Calculated properties

[r²SCAN+rVV10 with HSE06 band edges] MoTeS on Mo0.25W0.75Se2 (remark: this method failed a lab check: barrier for holes): Ev(Mo0.25W0.75Se2) - Ev(MoTeS) = 0.854 eV
[r²SCAN+rVV10 with HSE06 band edges] 2D heterostructure WS2/SbI3 (remark: this method failed a lab check: barrier for holes): Ev(SbI3) - Ev(WS2) = -0.603 eV
[r²SCAN+rVV10 with HSE06 band edges] 2D heterostructure WTeSe/PtTe2 (remark: this method failed a lab check: barrier for holes): Ev(PtTe2) - Ev(WTeSe) = 0.797 eV
[r²SCAN+rVV10 with HSE06 band edges] 2D heterostructure HfSSe/WSSe (remark: this method failed a lab check: barrier for holes): Ev(WSSe) - Ev(HfSSe) = 0.944 eV
[r²SCAN+rVV10 with HSE06 band edges] 2D heterostructure MoTeS/HfS2 (remark: this method failed a lab check: barrier for holes): Ev(HfS2) - Ev(MoTeS) = -0.629 eV
[r²SCAN+rVV10 with HSE06 band edges] 2D heterostructure ZnPS3/PtSSe (remark: this method failed a lab check: barrier for holes): Ev(PtSSe) - Ev(ZnPS3) = 0.792 eV
[r²SCAN+rVV10 with HSE06 band edges] HgI2 on Mo0.75W0.25S2 (remark: this method failed a lab check: barrier for holes): Ev(Mo0.75W0.25S2) - Ev(HgI2) = 0.296 eV
[r²SCAN+rVV10 with HSE06 band edges] PtSeS on Mo0.75W0.25Te2 (remark: this method failed a lab check: barrier for holes): Ev(Mo0.75W0.25Te2) - Ev(PtSeS) = 1.569 eV
[r²SCAN+rVV10 with HSE06 band edges] GeS on GaSe (remark: this method failed a lab check: barrier for holes): Ev(GaSe) - Ev(GeS) = -0.881 eV
[r²SCAN+rVV10 with HSE06 band edges] 2D heterostructure WSeS/Mo0.5W0.5S2 (remark: this method failed a lab check: barrier for holes): Ev(Mo0.5W0.5S2) - Ev(WSeS) = -0.145 eV
[r²SCAN+rVV10 with HSE06 band edges] 2D heterostructure SnS/arsenene (remark: this method failed a lab check: barrier for holes): Ev(arsenene) - Ev(SnS) = -0.532 eV
[r²SCAN+rVV10 with HSE06 band edges] 2D heterostructure MoSi2N4/PbI2 (remark: this method failed a lab check: barrier for holes): Ev(PbI2) - Ev(MoSi2N4) = -0.820 eV
[r²SCAN+rVV10 with HSE06 band edges] 2D heterostructure Mo0.5W0.5Te2/MoSTe (remark: this method failed a lab check: barrier for holes): Ev(MoSTe) - Ev(Mo0.5W0.5Te2) = 0.137 eV
[r²SCAN+rVV10 with HSE06 band edges] 2D heterostructure MgPSe3/WSe2 (remark: this method failed a lab check: barrier for holes): Ev(WSe2) - Ev(MgPSe3) = 1.372 eV
[r²SCAN+rVV10 with HSE06 band edges] 2D heterostructure GaS/ZrS3 (remark: this method failed a lab check: barrier for holes): Ev(ZrS3) - Ev(GaS) = 0.201 eV
[r²SCAN+rVV10 with HSE06 band edges] 2D heterostructure PtSeTe/Mo0.75W0.25Se2 (remark: this method failed a lab check: barrier for holes): Ev(Mo0.75W0.25Se2) - Ev(PtSeTe) = -0.621 eV